Simulation summary

With revTPSS, we obtain for C15 ZrV2 (Fd-3m, no. 227) a density of states at the Fermi level of 2.066 states/eV per atom.

Calculations on Mg6LaCu (Amm2, no. 38) (P = 1.5 GPa) with DFT-PBE yield a density of states at the Fermi level of 0.378 states/eV per atom.

Calculations on Zr2Nb3C2N3 (Cm, no. 8) (+1.5% uniaxial strain parallel to [100]) with DFT-r2SCAN yield a density of states at the Fermi level of 0.331 states/eV per atom.

Calculations on CaGa5 (F-43m) (at 0.5 GPa) with r2SCAN+D3(BJ) yield a density of states at the Fermi level of 0.569 states/eV per atom.

Calculations on D019 MgCd3 with DFT-PBE yield a density of states at the Fermi level of 0.319 states/eV per atom.

Calculations on VRuO4 (Cmmm, no. 65) (ε = +2.4% along [001], all other strain components zero) with vdW-DF-cx yield a density of states at the Fermi level of 0.695 states/eV per atom, an energy relative to the unstrained cell of 6.741 meV/atom and a uniaxial stress, positive in tension of 8.184 GPa.

Calculations on WN (P6_3/mmc, no. 194) with DFT-r2SCAN yield a density of states at the Fermi level of 0.287 states/eV per atom.

Calculations on TaSiC2 (P6_3mc, no. 186) (P = 6 GPa) with DFT-r2SCAN yield a density of states at the Fermi level of 0.328 states/eV per atom.

Calculations on GaAs (P6_3/mmc, no. 194) with PBE+D3 yield a density of states at the Fermi level of 0.418 states/eV per atom, a mean Fermi velocity of 8.137 10⁵ m/s and an energy relative to the zinc blende structure of 333.2 meV/atom.

With RPBE, we obtain for CoIr3Sn4 (R3) (on the lattice of CoNi3Sn4) a density of states at the Fermi level of 0.171 states/eV per atom.

Experiment gives unstrained MnNi3 (Pm-3m) an ordered moment of 3.2 μB (for Mn, ordered alloy). Calculations on L12 MnNi3 (biaxially strained by -0.5% in the (111) plane) with DFT-r2SCAN yield a density of states at the Fermi level of 0.418 states/eV per atom, a mean Fermi velocity of 4.632 10⁵ m/s, a spin polarisation near the Fermi level of -22.01 % and a largest spin moment on one atom of 3.450 μB.

With rVV10, we obtain for WTaS2Te2 (P3m1) a density of states at the Fermi level of 0.790 states/eV per atom.

Calculations on AuAg2 (P-3m1, no. 164) with rSCAN yield a density of states at the Fermi level of 0.257 states/eV per atom and a mean Fermi velocity of 13.75 10⁵ m/s.

With DFT-PBE, we obtain for Zn2AsI (P-6m2, no. 187) a density of states at the Fermi level of 0.194 states/eV per atom and a mean Fermi velocity of 5.832 10⁵ m/s.

With DFT-r2SCAN, we obtain for Ta3NbC4 (Pm-3m, no. 221) (biaxially strained by +1.6% in the (001) plane) a density of states at the Fermi level of 0.332 states/eV per atom.

With PBE+D3(BJ), we obtain for ZrCl (P6_3mc, no. 186) a density of states at the Fermi level of 1.315 states/eV per atom, a mean Fermi velocity of 2.603 10⁵ m/s and an energy relative to the R-3m structure of 449.3 meV/atom.

With DFT-PBEsol, we obtain for SnGe (C2/m) (+2.25% biaxial strain in the (001) plane) a density of states at the Fermi level of 0.518 states/eV per atom, an energy relative to the unstrained cell of 8.257 meV/atom and a mean in-plane stress, positive in tension of 2.413 GPa.

With r2SCAN+D3(BJ)-ATM+SOC, we obtain for ZrTaNbVC4 (R3m, no. 160) (biaxially strained by +3% in the (0001) plane) a density of states at the Fermi level of 0.443 states/eV per atom.

Calculations on Ba2HgFeS4 (P4/mmm, no. 123) (biaxially strained by +1% in the (110) plane) with DFT-PBEsol yield a density of states at the Fermi level of 0.318 states/eV per atom, a spin polarisation near the Fermi level of -76.70 %, a largest spin moment on one atom of 2.738 μB, an energy relative to the unstrained cell of 1.225 meV/atom and a mean in-plane stress, positive in tension of 0.718 GPa.

With DFT (LDA), we obtain for BaRbFe4As4 (Cmmm, no. 65) (FM) a density of states at the Fermi level of 0.881 states/eV per atom and a largest spin moment on one atom of 0.000 μB.

Calculations on CSi3 (P-4m2, no. 115) (P = 3 GPa) with GFN1-xTB (tight binding) yield a density of states at the Fermi level of 0.102 states/eV per atom.

With DFT-PBE, we obtain for InAlC (F-43m, no. 216) a density of states at the Fermi level of 0.280 states/eV per atom.

Calculations on PbGe (P6_3/mmc, no. 194) (P = 4.5 GPa) with DFT-PBE yield a density of states at the Fermi level of 0.528 states/eV per atom.

With DFT-PBE, we obtain for 1T-NbTe2 (P-3m1) a density of states at the Fermi level of 0.644 states/eV per atom and a mean Fermi velocity of 4.682 10⁵ m/s.